Rh2Co3Al5 (P-6m2, #187)
functional: PET-OMat-S (machine-learned potential)
formation enthalpy: 0.01 eV atom⁻¹

Mn3SnN (R-3m, #166)
functional: RPBE
total magnetic moment per atom: 0.00 Bohr magnetons per atom
measured: Mn3SnN (perovskite, Pm-3m): saturation moment per atom 0.396 μB (ferromagnetic, per Mn atom)